Computed values

When a single Si atom on a pristine freestanding 1H-WS2 monolayer is calculated with transition-state theory on r2SCAN+rVV10 (remark: not checked against measurements; bonds of the sheet break open; the atom probably desorbs more easily than it passes; assumes that the spin changes freely; rough, by a factor of ten or more; no tunnelling), the decimal logarithm of the 25 °C crossing rate in s⁻¹ over the through-sheet barrier from the as-landed state is -44.4, the log10 of the frequency factor in s⁻¹ for through-sheet crossing from the as-landed state at 25 °C is 11.0, the decimal logarithm of the 400 °C crossing rate in s⁻¹ over the through-sheet barrier from the as-landed state is -13.4 and the log10 of the frequency factor in s⁻¹ for through-sheet crossing from the as-landed state at 400 °C is 11.2.